| Formula | Method | Average segregation energy per defect [eV] | Grain boundary energy per unit area [J/m^2] | Excess volume ΔV/A [angstrom] |
|---|---|---|---|---|
| Σ9(221) grain boundary in Cu with C in hole 1 and C in hole 3 and C for its roomy atom and its tight atom taken out | PET-MAD (a learned potential) | -0.725 | -0.557 | 1.57 |